First-principles data

## AlGa₂InS₆ (R3)
revPBE+D3(BJ) results
energy of mixing ΔE_mix (reference states: GaAlS₃ and GaInS₃, both in space group R-3): 14.44 meV atom⁻¹